Calculated properties

At the r2SCAN+rVV10 level, perovskite SrTiO3 with 4 Ca for Sr in 8 formula units (one quasi-random cell, (001) film at -2% biaxial strain, space group P42mc) (remark: not checked against measurements; for one orientation of the dopants) shows a mean in-plane stress (positive for tension) of -3.8 GPa.